[r2SCAN+rVV10] amorphous HfO2 surface with an F coverage of 6.7 nm⁻², ligand transfer F* + AlH(CH3)2 → H* + AlF(CH3)2, which hands H to a top Hf atom (originally bonded to 5 F and 1 O), 1.19 nm² supercell (remark: one patch of a glass that a learned potential made; the surface is metastable, as it has a lower form): zero-point correction to the activation barrier (from the adsorbed state) = -0.02 eV, zero-point correction to the transition-state energy (relative to the separated reactants) = 0.09 eV, zero-point correction to the adsorption energy before reaction = 0.12 eV, zero-point correction to the reaction energy (from the separated reactants to the separated products) = 0.02 eV
[HISS] β-Si3N4 (P63/m), Mn on Si's site, net spin 3 μB at charge 0 and 4 μB at charge -1 (remark: such values missed their lab check): relaxation energy (charge 0, from the geometry of charge -1) = 0.85 eV, Huang Rhys factor (charge 0, from the geometry of charge -1) = 12, effective phonon energy (charge 0, along the 0/-1 configuration coordinate) = 64 meV, relaxation energy (charge -1, from the geometry of charge 0) = 0.93 eV, Huang Rhys factor (charge -1, from the geometry of charge 0) = 13, effective phonon energy (charge -1, along the 0/-1 configuration coordinate) = 65 meV
[HSE06 ΔSCF on r2SCAN geometries] wurtzite ZnO, (V(Zn)–S(O)) defect complex, charge 0, atom: O with 1 S at 1.76 Å and 3 Zn at 2.07 to 2.18 Å, 1.7 Å from the defect (remark: such values missed their lab check): core-level O 1s binding-energy shift (relative to the perfect crystal) = 1.52 eV
[binary-encounter-Bethe (BEB) theory on Hartree-Fock orbitals with an ωB97M-V threshold] gaseous Zn(allyl)2, name: bis(allyl)zinc (remark: not checked against measurements): electron-impact ionization rate coefficient (Maxwellian electrons, kT = 2 eV) = 7.7e-16 m³/s, electron-impact ionization rate coefficient (Maxwellian electrons, kT = 3 eV) = 4.9e-15 m³/s, electron-impact ionization rate coefficient (Maxwellian electrons, kT = 5 eV) = 2.7e-14 m³/s, electron-impact ionization rate coefficient (Maxwellian electrons, kT = 10 eV) = 1.3e-13 m³/s
[LAK on r2SCAN geometries] a-In-Ga-O (cation ratio In:Ga = 1:1), O atom (bonded to 1 In and 2 Ga at 1.86 to 2.23 Å), quenched, defect-free, sample ID 4 (remark: such values missed their lab check; a learned potential made the glass): quadrupole coupling C_Q of ¹⁷O = 5.29 MHz
[r2SCAN+rVV10] vacancy-compensated Sc-doped Pca2₁ ZrO2, Sc on 6.25% of cation sites and vacancies on 1.56% of O sites, in-plane lattice fixed to the polar phase's (001) plane at -1% biaxial strain, most stable orientation of this phase, one Zr30Sc2O63 special quasirandom structure (remark: not checked against measurements): energy relative to the polar Pca21 film = 0.0 meV per formula unit
[rev-vdW-DF2//r2SCAN+rVV10] amorphous Si2N2O terminated with 1.7 NH2, 3.4 OH and 3.4 NH groups per nm², etch step (*NH)2(*O)SiF + HF(g) + NH3(g) → (*NH)(*O)SiF2 + *NH2 + NH3(g) (HF breaking the Si-N back bond, with NH3 as the proton's relay), at the Si initially coordinated to one F (1.59 Å), one O (1.64 Å) and two N (1.69, 1.71 Å), cleavage of its 1.71 Å bond, 1.18 nm² surface cell (remark: r2SCAN+rVV10 missed its lab check on barriers; its edge-sharing tetrahedra may be unusually reactive; one patch of a glass that a learned potential made; one site of one small amorphous model; the surface is metastable, as it has a lower form): activation barrier (from the adsorbed state) = 0.38 eV, transition-state energy (relative to the separated reactants) = -0.89 eV, reverse barrier (from the adsorbed products) = 0.64 eV, overall barrier (largest rise from any state to a later one, desorption included) = 0.38 eV
[HSE06 ΔSCF on r2SCAN+rVV10 geometries] Si(100)-(2×1) with one OH and one H coadsorbed on each dimer in a non-alternating arrangement along the row, surface Si atom (bonded to H and 2 Si, and to Cl of the adsorbate; 1.5 Å below the adsorbate-free surface's top heavy atom) beside reacted Cl2 (split into 2 × Cl (on Si)), adsorbed at an areal density of 0.85/nm² (remark: other products may be lower): core-level Si 2p3/2 binding energy (from the vacuum level of the adsorbate-free surface, calibrated to one measured line) = 104.84 eV, core-level Si 2p3/2 binding-energy shift (relative to the substrate's own line) = 1.16 eV
[optB88-vdW//rev-vdW-DF2] SiI2 adsorbed on Ni/Si-terminated NiSi(010) (axes b < a < c) (remark: the same calculation in rev-vdW-DF2 missed its lab check): adsorption energy (negative if bound) = -3.05 eV, formation energy (against HI(g), SiH4(g) and H2(g)) = -3.17 eV
[r2SCAN+rVV10] a free-standing (011) film of 8 cation layers cut from polar orthorhombic (Pca21) Hf0.5Zr0.5O2, polar axis c, Hf and Zr in alternate planes, at +3% biaxial strain, bare, faces named by its polarization as cut (remark: not checked against measurements; the film left that phase as it relaxed, and what it became depends on the search): effective coordination number in cation layer 7 (counted from the polarization's positive face) = 6.1, effective coordination number in cation layer 8 (counted from the polarization's positive face) = 5.3
[r2SCAN+rVV10] pristine Mo(110), S atom (bonded to 4 Mo of the surface) of reacted COS (split into CO (on Mo) and S (on Mo)), adsorbed at an areal density of 0.89/nm² (remark: other products may be lower): shortest bond length S-Mo (to the surface) = 2.38 Å, longest bond length S-Mo (to the surface) = 2.75 Å, height above the adsorbate-free surface's top heavy atom = 1.7 Å
[transition-state theory on rev-vdW-DF2//r2SCAN+rVV10] bare Co(0001) surface, reaction Ru(EtCp)2 → C14H17Ru* + H* (by C-H scission; Ru(EtCp)2 = bis(ethylcyclopentadienyl)ruthenium) at a full inhibitor layer of ethanol (bound by EtOH → C2H5O* + ½ H2; 5.4 per nm²), lateral cell area 1.47 nm², under 10 Pa of gas (remark: not checked against measurements; a product has no bond to the surface, and might desorb; an unconfirmed saddle; assumes that the H is carried off; the inhibitors move aside, over an unknown barrier; with estimated vibrations): log10 of the net rate per site in s⁻¹, ignoring competing reactions (150 °C) = -27.0, log10 of the net rate per site in s⁻¹, ignoring competing reactions (250 °C) = -22.1, log10 of the net rate per site in s⁻¹, ignoring competing reactions (350 °C) = -18.7